formula  space group  case  functional  remark  E_form [eV]
SnSi2Ge3  Imm2, orthorhombic  neutral Ge-site vacancy (next to 2 Ge and 2 Si), 30-atom cell, from the pure elements  PBEsol  doubtful: it includes the strain energy of another functional's geometry  3.00
GaIn4As5  Cm, monoclinic  neutral As-site vacancy (site 4 of 5), 30-atom cell, from the pure elements  LDA  doubtful: it includes the strain energy of another functional's geometry  2.64
WTaSi4  Cmmm, orthorhombic  neutral Si-site vacancy (next to 5 Si, 3 Ta and 2 W), 36-atom cell, from the pure elements  r²SCAN  -  3.05
TiZrGe2  Pmma, orthorhombic  neutral Ti-site vacancy, 32-atom cell, from the pure elements  PBEsol  -  1.86
Ca2AsCl  P3m1, trigonal  neutral Cl-site vacancy, under +1.5% of biaxial strain in the (0001) plane (on the ordered crystal's own axes), 36-atom cell, from the pure elements  PET-OMat-S (machine-learned potential)  -  4.47
VTaN2  P-6m2, hexagonal  neutral Ta-site vacancy, 36-atom cell, from the pure elements  MACE-MPA-0 (machine-learned potential)  -  1.52
WGe2SiO8  Cmm2, orthorhombic  neutral O-site vacancy (site 2 of 4), 24-atom cell, from the pure elements  r²SCAN  -  4.66
Hg2K  Imma, orthorhombic  neutral native Hg interstitial, 24-atom cell, K-rich  PBEsol  -  0.98
SnSi2  P3m1, trigonal  neutral Sn-site vacancy (site 2 of 2), 24-atom cell, Sn-rich  r²SCAN  doubtful: it includes the strain energy of another functional's geometry  1.79
GaLiAsI  R3m, rhombohedral  neutral As-site vacancy, 28-atom cell, from the pure elements  PBE+D3(BJ)  doubtful: it includes the strain energy of another functional's geometry  2.84
rhombohedral antimony selenide  R-3m, rhombohedral  neutral Sb-site vacancy, 35-atom cell, Se-rich  r2SCAN+D3(BJ)  doubtful: it includes the strain energy of another functional's geometry  0.82
hafnium titanate  Pmc2_1, orthorhombic  neutral Ti-site vacancy, 24-atom cell, from the pure elements  SevenNet-0 (machine-learned potential)  doubtful  15.20